Computed values

formula	case	functional	bond length from Ga to the ligand's O on N [Å]	Ga–OOH distance [angstrom]	shortest bond distance between gallium and an aqua ligand [angstrom]	longest Ga–water bond distance [angstrom]
[Ga(NH2OH)(OH)(H2O)4]2+ in water	octahedral, singlet, ligand bound by 1 O on N, protonated at amine N; ligand, in any protonation state: hydroxylamine	B3LYP-D4/C-PCM with no outer waters	1.953	1.874	2.047	2.068